Computed values

compound, system, method, remark, result
the reaction BH3* → BH2* + H* on Mo(321) precovered with 3.0 (CH3)3CN per nm², 1.67 nm² cell, harmonic transition-state theory on rev-vdW-DF2, this method missed its lab check on clean surfaces' barriers; the layer has a lower arrangement that the search missed; counts from the reactant's rearranged layer; the search may have missed a lower arrangement of the layer; any barrier to entering the layer is left out, "log10 of the reaction probability per collision from the gas (300 °C, if the layer doesn't block it) 0.0"
the reaction AlF3* → AlF2* + F* on Al-terminated Al3Ta(110) precovered with 8.6 C per nm², 1.4 nm² cell, harmonic transition-state theory on r2SCAN+rVV10//rev-vdW-DF2, "the same calculation in rev-vdW-DF2 missed its lab check on clean surfaces' barriers; the layer has a lower arrangement that the search missed; the surface itself rearranges; counts from the reactant's rearranged layer; the top may be too high, as its layer is in a higher form than the reactant's; may include a further rebuilding of the surface; any barrier to entering the layer is left out", "log10 of the reaction probability per collision from the gas (300 °C, if the layer doesn't block it) 0.0"
elementary step MoO2Cl2* → MoO2Cl* + Cl* on the Si termination of Mo3Si(110) at 14.8 nm⁻² H precoverage, periodic surface cell of 1.35 square nanometres, harmonic transition-state theory on rev-vdW-DF2, "this method missed its lab check on clean surfaces' barriers; the layer rearranges into a higher form than its reference, and a lower one may exist; may be too fast, as any rise to the separated fragments isn't counted", "log10 of the reaction probability per collision from the gas (300 °C, if the layer doesn't block it) 0.0"
reaction chd* → cyclo[CH2CHCHCHCHCH]* + H* on Ru(0001) precovered with 1.3 dmpd per nm², "1.59 nm² cell, chd: 1,3-cyclohexadiene, dmpd: 2,4-dimethylpentadienyl", harmonic transition-state theory on r2SCAN+rVV10//rev-vdW-DF2, "the same calculation in rev-vdW-DF2 missed its lab check on clean surfaces' barriers; any barrier to entering the layer is left out; may be too fast, as any rise to the separated fragments isn't counted", "log10 of the reaction probability per collision from the gas (300 °C, if the layer doesn't block it) 0.0"
reaction Rh(EtCp)(cod)* → Rh(cyclo[CH2CH2CHCHCH2CHCHCH])(EtCp)* + H* on Rh(111) precovered with 10.2 H per nm², "1.57 nm² cell, cod: 1,5-cyclooctadiene", harmonic transition-state theory on optB88-vdW//rev-vdW-DF2, "the same calculation in rev-vdW-DF2 missed its lab check on clean surfaces' barriers; any barrier to entering the layer is left out; may be too fast, as any rise to the separated fragments isn't counted", "log10 of the reaction probability per collision from the gas (300 °C, if the layer doesn't block it) 0.0"
reaction PtCl2(CO)2* → PtCl2(CO)* + CO* on Si-terminated PtSi(011) (axes b < a < c) precovered with 2.5 H per nm², periodic surface cell of 1.58 square nanometres, harmonic transition-state theory on rev-vdW-DF2, "this method missed its lab check on clean surfaces' barriers; a lower path, on which other bonds change too, may exist; any barrier to entering the layer is left out; may be too fast, as any rise to the separated fragments isn't counted", "log10 of the reaction probability per collision from the gas (300 °C, if the layer doesn't block it) 0.0"
H loss from adsorbed NH3 to give NH2* and H* on Ir(211) after preadsorption of 1.6 C5H5 per nm², periodic surface cell of 1.82 square nanometres, harmonic transition-state theory on r2SCAN+rVV10//rev-vdW-DF2, the same calculation in rev-vdW-DF2 missed its lab check on clean surfaces' barriers; any barrier to entering the layer is left out, "log10 of the reaction probability per collision from the gas (300 °C, if the layer doesn't block it) -0.1"
the reaction Cu(hfac)(cod)* → Cu(CF3C(O)CC(CF3)O)(cod)* + H* on Al-terminated θ-CuAl2(001) precovered with 13.7 H per nm², "1.83 nm² cell, cod: 1,5-cyclooctadiene, hfac: hexafluoroacetylacetonate", harmonic transition-state theory on optB88-vdW//rev-vdW-DF2, "the same calculation in rev-vdW-DF2 missed its lab check on clean surfaces' barriers; the surface itself rearranges; the layer rearranges into a higher form than its reference, and a lower one may exist; may include a further rebuilding of the surface; may be too fast, as any rise to the separated fragments isn't counted", "log10 of the reaction probability per collision from the gas (300 °C, if the layer doesn't block it) -1.6"
elementary step NbF5* → NbF4* + F* on NbSi2(10-12) (Si termination) with N(CH3)2 pre-adsorbed at 3.3 per nm², periodic surface cell of 1.53 square nanometres, harmonic transition-state theory on rev-vdW-DF2, "this method missed its lab check on clean surfaces' barriers; the surface itself rearranges; the search may have missed a lower arrangement of the layer; may be too fast, as any rise to the separated fragments isn't counted", "log10 of the reaction probability per collision from the gas (300 °C, if the layer doesn't block it) 0.0"
Si2Cl6* → 2 SiCl3* on Si-terminated TaSi2(10-12) with 2.6 N(CH3)2/nm² preadsorbed, periodic surface cell of 1.53 square nanometres, harmonic transition-state theory on RPBE//rev-vdW-DF2, "a lower path, on which other bonds change too, may exist; only an estimate, as no saddle converged; may be too fast, as any rise to the separated fragments isn't counted", "log10 of the reaction probability per collision from the gas (300 °C, if the layer doesn't block it) -24.0"
"transfer of one chlorine atom from Al(CH3)2Cl* to the surface, leaving Al(CH3)2*, on Al/Ni-terminated NiAl(110) with Ni preadsorbed at an areal density of 22.4 nm⁻²", periodic surface cell of 0.94 square nanometres, harmonic transition-state theory on rev-vdW-DF2, "this method missed its lab check on clean surfaces' barriers; the surface itself rearranges; the layer rearranges into a higher form than its reference, and a lower one may exist", log10 of the reaction probability per collision from the gas (300 °C) 0.0
dissociation of adsorbed Ni(CH2CHCH2)2 into adsorbed Ni(CH2CHCH2) and CH2CHCH2 on mixed Ni/Si-terminated NiSi(111) precovered with 7.8 nickel atoms per nm², periodic surface cell of 1.16 square nanometres, harmonic transition-state theory on r2SCAN+rVV10//rev-vdW-DF2, "the same calculation in rev-vdW-DF2 missed its lab check on clean surfaces' barriers; the barrier may be far too high, as the path may not begin at the reactant's lowest pose; may be too fast, as any rise to the separated fragments isn't counted", log10 of the reaction probability per collision from the gas (300 °C) 0.0
"dissociation of adsorbed SiH2Cl2 into adsorbed SiHCl2 and H on O-covered, Si-terminated tetragonal WSi2(112) (12.9 O nm⁻²)", periodic surface cell of 1.24 square nanometres, harmonic transition-state theory on rev-vdW-DF2, "this method missed its lab check on clean surfaces' barriers; the barrier may be too high, as the path starts above the reactants' lowest state; the surface itself rearranges; the layer rearranges into a higher form than its reference, and a lower one may exist; may include a further rebuilding of the surface", "log10 of the reaction probability per collision from the gas (300 °C, if the layer doesn't block it) -17.2"
reaction NiCp(NO)* → Ni(cyclo[CCHCHCHCH])(NO)* + H* on Ni-terminated δ-Ni2Si(100) (axes b < a < c) precovered with 5.7 CH3 per nm², periodic surface cell of 1.05 square nanometres, harmonic transition-state theory on RPBE//rev-vdW-DF2, "the layer rearranges into a higher form than its reference, and a lower one may exist; may be too fast, as any rise to the separated fragments isn't counted", "log10 of the reaction probability per collision from the gas (300 °C, if the layer doesn't block it) -16.8"
SiCl4* → SiCl3* + Cl* step on Si-terminated C54-TiSi2(111) at an Cl precoverage of 10.3 nm⁻², periodic surface cell of 1.36 square nanometres, harmonic transition-state theory on rev-vdW-DF2, "this method missed its lab check on clean surfaces' barriers; the layer has a lower arrangement that the search missed; the barrier may be too high, as the path starts above the reactants' lowest state; the surface itself rearranges; counts from the reactant's rearranged layer; the top may be too high, as its layer is in a higher form than the reactant's; may include a further rebuilding of the surface; the barrier may be too low, as DFT didn't follow the whole path; may be too fast, as any rise to the separated fragments isn't counted", "log10 of the reaction probability per collision from the gas (300 °C, if the layer doesn't block it) -18.0"
SiF3N(CH3)2(ads) → SiF2N(CH3)2(ads) + F(ads) on tetragonal MoSi2(110) (Mo/Si termination), -, harmonic transition-state theory on r2SCAN+rVV10//rev-vdW-DF2, the same calculation in rev-vdW-DF2 missed its lab check on barriers; DFT didn't follow the whole path, log10 of the reaction probability per collision from the gas (300 °C) -2.7